DFT results

BaAg (P63/mmc) was studied in r2SCAN+rVV10, where its density ρ equals 4.98 g/cm3 and its cohesive energy equals 2.90 eV atom⁻¹. Experiment gives BaAg (FeB type, Pnma) a density of 5.68 g/cm³ (X-ray diffraction).

Within r2SCAN+rVV10, a (010) slab of PaMnSi2 (Pnma) is found to have an E_vac − EF of 3.8 eV.

ScB12 (Fm-3m) was studied in DFT-PBEsol, where its shear modulus G equals 192 GPa and its Young's modulus equals 447 GPa.

Within DFT-r2SCAN, Sc2ZrO5 (Cmc21) is found to have a cell volume per atom of 14 Å3/atom.

Within r2SCAN+rVV10, Ag2CdSnSeS3 (Cm) is found to have a cell volume per atom of 25 Å3/atom.

Within DFT-HSE06, TlPd2Se3 (P-3m1) is found to have a calculated smallest direct gap of 0.43 eV and a bandgap calculated with spin–orbit coupling (SOC) of 0.07 eV.

Within DFT-r2SCAN, Y7Pd8PtBi8 (R3m) is found to have an E_f of -0.9 eV atom⁻¹.

Ti2VIn (P4/mmm) was studied in r2SCAN+rVV10, where its density ρ equals 6.31 g/cm3, its decomposition energy ΔEd (compound minus competing phases) equals -24 meV atom⁻¹, its cohesive energy equals 4.55 eV atom⁻¹ and its Fermi-level density of states equals 0.68 per eV per atom.